Computed values

Pb₂TiSnO₆ (Pmm2, No. 25) by PBE → conduction-band effective mass 0.76 m_e
Li2MnV3O8 (R3m), at 8 GPa by PW91 (remark: doubtful: the gap is so narrow that the bands may be inverted) → conduction-band effective mass 1.63 m_e
Mg₂CdCaSe₄ (Cm, No. 8), biaxially strained by +1% in the (001) plane by r2SCAN → conduction-band effective mass 0.22 m_e
InGa₅P₃As₃ (Pm, No. 6), -4.5% uniaxial deformation along [100], cell otherwise fixed by PBEsol → conduction-band effective mass 0.17 m_e
Sr2SnGeF8 (P4mm) by rVV10 → conduction-band effective mass 0.72 m_e
ordered Na₀.₂₅Li₀.₇₅H (Pmmm, No. 47), biaxially strained by +0.75% in the (100) plane by LDA → conduction-band effective mass 0.35 m_e
h-BN (P63/mmc) by r²SCAN+rVV10 → conduction-band effective mass 0.54 m_e
TiO₂(B), +3.6% uniaxial deformation along [010] by GFN1-xTB (tight binding) (remark: doubtful) → conduction-band effective mass 2.74 m_e [measured: unstrained TiO2 (anatase, I41/amd): electron mass = 1 m_e (single crystal)]
alpha-PbO by PBEsol → conduction-band effective mass 0.31 m_e
Ga5AlAs6 (P3m1) by GLLB-SC → conduction-band effective mass 0.04 m_e
gamma-LiAlO₂, ε_biax = +1.6% in the (001) plane, all other strains zero by PBE → conduction-band effective mass 0.46 m_e
Y2ScInN4 (R3m), -0.5% biaxial strain in the (11-20) plane by PBE (remark: doubtful) → conduction-band effective mass 0.38 m_e
TiWO₅ (Pm, No. 6), at 7.5 GPa by PBE (remark: doubtful) → conduction-band effective mass 0.65 m_e
SrLa₂HfO₆ (P2₁/c, No. 14) by LDA (remark: doubtful) → conduction-band effective mass 2.05 m_e
X1-Lu₂SiO₅ by PBE → conduction-band effective mass 0.46 m_e
beta-Mg3As2 (P-3m1), -1% biaxial strain in the (10-10) plane by PBE+D3(BJ) (remark: doubtful: the k-points may have missed a band edge, or a crossing of bands) → conduction-band effective mass 0.08 m_e
zinc-blende GaP (F-43m) by PBEsol+D3 → conduction-band effective mass 0.31 m_e [measured: electron mass = 0.25 m_e (n-type, cyclotron mass, B along [100], pulsed-field cyclotron resonance)]
Mg₂TiSiO₆ (R3, No. 146) by PBE+U → conduction-band effective mass 2.16 m_e
Zr3Ge3N8 (Imm2), -1% uniaxial strain along [001] by PBE → conduction-band effective mass 0.25 m_e
ZnIn₂Te₄ (I-4, No. 82), at 6 GPa by PBE+D3(BJ) (remark: doubtful) → conduction-band effective mass 0.22 m_e
CSnO₄ (C2, No. 5) by optB88-vdW → conduction-band effective mass 0.44 m_e
calcite CaCO3 (R-3c) by PBE → conduction-band effective mass 1.81 m_e
YScF₆ (P-3m1, No. 164) by PBEsol (remark: doubtful) → conduction-band effective mass 6.01 m_e
tetragonal perovskite BaTiO₃ by MS2 → conduction-band effective mass 0.68 m_e [measured: electron mass = 6.5 m_e]